Simulation summary

Formula	Symmetry	System	Functional	Remark	E_form [eV per atom]	experiment
CoPt₃Ni₂Si₃	I4̄m2	-	PBEsol	-	-0.20	-
LiCr2Ga3O8	R3m	-	PBE+U	-	-2.21	-
Ruddlesden–Popper Ba₃Zr₂O₇	-	-	r2SCAN	doubtful: it includes the strain energy of another functional's geometry	-3.53	-
CsV₄O₈	Cm	-	PBE+U	-	-2.46	-
strontium hafnate (SrHfO₃)	Imma	-	SevenNet-l3i5 (machine-learned potential)	-	-3.40	SrHfO3 (monoclinic): formation enthalpy = -3.6972 eV/atom (298 K)
Co₂RhAl	Immm	-	PBEsol	-	-0.29	-
WNbSe4	P-6m2	-	PBE+D3(BJ)	-	-0.70	-
Sn₂HfTiO₆	Amm2	-	PBE	doubtful: it includes the strain energy of another functional's geometry	-2.34	-
TaTi₂VSi₄	Pmmm	-	PBE	-	-0.40	-
AuNiPdSn	P3m1	-	PET-OMat-S (machine-learned potential)	-	-0.09	-
ThCo₂Ge₂	P4/nmm	FM ordering	LDA	-	-0.69	-
BiSbSe₂	P3m1	-	LDA	-	-0.23	-
TaMoS₄	P6̄m2	-	r²SCAN+rVV10	-	-1.16	-
YInAlN₃	P3m1	-	PET-MAD-S 1.6+D3(BJ) (machine-learned potential)	-	-1.05	-
LaGa₆	Pm3̄m	-	rSCAN	-	0.19	-
Mg₃PtSe₂Te₂	Pmmm	-	r2SCAN	-	-0.76	-
GeV₂O₄	I2₁2₁2₁	-	PBE+U	-	-2.17	-
Sn₂ZnF₆	Immm	-	PET-MAD-S 1.6 (machine-learned potential)	-	-2.38	-
HfTaSi₂	Pmmn	-	PBE	-	-0.35	-
ScSi2TaO8	I-4m2	-	rSCAN	doubtful: it includes the strain energy of another functional's geometry	-3.27	-
magnesium germanium arsenide (MgGeAs₂)	P3m1	-	r2SCAN	-	-0.23	-
technetium dioxide (TcO₂)	Fm3̄m	-	PBEsol	-	-1.23	TcO2 (P21/c): formation enthalpy = -103.4 kcal/mol (298 K)
lithium tetrabromoaluminate (LiAlBr₄)	Cmmm	-	SevenNet-0+D3(BJ) (machine-learned potential)	-	-1.44	-
CrTiN₂	P6₃/mmc	-	PBE	-	-0.91	-
SnGe₄STe₄	R3m	-	rVV10	-	-0.21	-
zinc indium selenide (ZnIn₂Se₄)	Ama2	-	SevenNet-0+D3(BJ) (machine-learned potential)	-	-0.57	-
hafnium nitride (HfN)	P6₃mc	-	PBE	-	-1.22	HfN (Fm-3m): formation enthalpy = -373.6 kJ/mol (298.15 K)
Pb₃C₂Ge	Pm	-	PET-OMat-S (machine-learned potential)	-	1.15	-
TiNbCo4Al2	Pmm2	-	r²SCAN+rVV10	doubtful: it includes the strain energy of another functional's geometry	-0.17	-
Ga₈P₃As₂Sb₃	P3m1	-	PBE	-	-0.23	-
YCd₄PO₄	P4/mmm	-	SevenNet-l3i5 (machine-learned potential)	-	-1.25	-
Pb2BiTaO6	Pmm2	-	PBE	doubtful: it includes the strain energy of another functional's geometry	-1.71	-